Calculated properties

With HSE06 on r²SCAN+rVV10 geometries, we obtain for a free-standing (100) slab of monoclinic (P21/c) HfO2 with 6 cation layers (under -1.5% biaxial strain, clean surfaces) (remark: this method missed its lab check; the k-mesh can miss a band edge) an ionisation energy I from bulk Ev (mean of top and bottom faces) of 8.63 eV.
Calculations on gaseous Nb(iPr)Cl4 with PBE0-D3(BJ) yield a magnitude of the dipole moment of 2.54 D, an energy of the highest occupied molecular orbital of -8.01 eV, a theoretical H-L gap of 4.37 eV, a zero-point vibrational energy of 257.8 kJ mol⁻¹, a molar entropy under standard conditions of pressure, 298 K of 474 J/(mol K) and a harmonic wavenumber of the most intense infrared absorption of 407 cm^-1.
Calculations on the point defect Ca_{Si} in CaSi2 in R-3m (Si site, Wyckoff 6c, nearest neighbor Si, dNN = 2.43 Å) with r2SCAN meta-GGA yield a ΔV_rel, 192-site supercell of 21.3 Å3, a d_min(defect–Si) of 2.80 Å, a Δr(Ca), displacement of the defect atom from the site centre of 0.36 Å and a Bader charge on the Ca point-defect atom of 1.17 e.
Calculations on the gas-phase dissociation AlH2(NHMe) → AlH2 + NHMe with B2GP-PLYP-D3(BJ)//ωB97X-D3(BJ) (remark: not checked against measurements) yield a bond dissociation energy at 0 K of 4.33 eV.
Calculations on MoOBr4 adsorbed on Si-terminated hexagonal MoSi2(10-11) with RPBE//rev-vdW-DF2 (remark: the same calculation in rev-vdW-DF2 missed its lab check on binding energies; the surface itself rearranges) yield an adsorption Gibbs free energy ΔG_ads(T, p) at T = 200 °C and p = 10 Pa, harmonic approximation of -0.03 eV, an adsorption Gibbs free energy ΔG_ads(T, p) at T = 300 °C and p = 10 Pa, harmonic approximation of 0.26 eV and an adsorption Gibbs free energy ΔG_ads(T, p) at T = 400 °C and p = 10 Pa, harmonic approximation of 0.55 eV.
Calculations on Mo(CO)6 adsorbed on amorphous SiO2 with 4.1 OH/nm² (supercell area 1.45 nm², p_gas = 10 Pa) with transition-state theory on r²SCAN+rVV10 (remark: not checked against measurements; one patch of a glass that a learned potential made; the slab has a lower form) yield a log10 of the fractional coverage of physisorbed or chemisorbed intact molecules in equilibrium with the gas at 250 °C, not counting reactions of -7.2.
Calculations on the reaction Ir(EtCp)* → Ir(cyclo[C(CHCH3)CHCHCHCH])* + H* on Ir(111) with harmonic transition-state theory on r²SCAN+rVV10//rev-vdW-DF2 (remark: the same calculation in rev-vdW-DF2 missed its lab check on barriers) yield a log10 of the forward rate constant in s⁻¹ at 200 °C of 5.3, a log10 of the forward rate constant in s⁻¹ at 300 °C of 6.6, a log10 of the forward rate constant in s⁻¹ at 400 °C of 7.5 and a log10 of the backward rate constant in site⁻¹ s⁻¹ at 300 °C and unit coverages of 6.7.
With RPBE on rescaled r²SCAN geometries, we obtain for a free-standing 0.68 nm thick (110) film of WSi2 in I4/mmm (3 atomic layers, 300 K, current along [1-10]) (remark: not checked against measurements) a ballistic conductance per unit width for a Fermi level shift of -0.2 eV of 8.26 G₀/nm, a ballistic conductance per unit width for a Fermi level shift of -0.1 eV of 8.09 G₀/nm, a ballistic conductance per unit width for a Fermi level shift of +0.1 eV of 5.08 G₀/nm and a ballistic conductance per unit width for a Fermi level shift of +0.2 eV of 3.90 G₀/nm.
Calculations on the reaction Sn (second layer) + Si (top layer) → Sn (top layer) + Si (second layer) (direct exchange between the top two layers; the two bonded atoms swap places directly, with no adatom or vacancy to help) on chlorine-covered silicon (001)-2×1 surface with its in-plane lattice parameter changed by −3.0% (surface supercell of 2.22 nm²) with transition-state theory on r²SCAN+rVV10 (remark: not checked against measurements) yield a base-10 logarithm of the barrier-crossing rate constant in s⁻¹ at 400 °C of -4.5, a base-10 logarithm of the barrier-crossing rate constant in s⁻¹ at 600 °C of -0.3, a base-10 logarithm of the barrier-crossing rate constant in s⁻¹ at 800 °C of 2.3 and a base-10 logarithm of the barrier-crossing rate constant in s⁻¹ at 1000 °C of 4.1.
Calculations on Si–O bond cleavage in SiF3-OSi(OH)F2 (a cluster model of SiO2) by F⁻ in aqueous solution (3 extra explicit H2O, [etchant] = 1 M, associative pathway) with r²SCAN-D4/SMD//B3LYP-D4 (remark: this method missed its lab check; no saddle was found, so a constrained structure stands in for it) yield a Gibbs free energy of the first transition state (Si-O bond formation and 2 H transfers) relative to the separated reactants at 25 °C of 4.5 kJ mol⁻¹.
With r²SCAN+rVV10, we obtain for a Cl atom (bonded to O and Zn of the surface) of reacted Cl2 (split into Cl (on Zn) and Cl (on O and Zn)) on pristine surface of amorphous InGaZnO4 (adsorbate coverage of 0.86 per nm²) (remark: one small patch, and a learned potential made the glass; other products may be lower) a r(Cl_ads–O_surf) of 1.69 Å, a r(Cl_ads–Zn_surf) of 2.46 Å and a vertical distance above the highest heavy atom of the adsorbate-free surface of -1.0 Å.
Calculations on a Ga atom (bonded to 4 O; 3.31 Å from the defect) at interstitial H (charge -1; as H on metal; nearest metals Ga at 1.5 Å, Ga at 2.7 Å, In at 2.8 Å, Ga at 3.0 Å and Ga at 3.0 Å) in a-In–Ga–Zn–O with cation ratio In:Ga:Zn = 1:2:1 with LAK on r²SCAN geometries (remark: such values missed their lab check; a learned potential made the glass; usually not the lowest form at this charge; includes a lasting rearrangement of the glass) yield a ⁷¹Ga QCC (C_Q) of 18.5 MHz.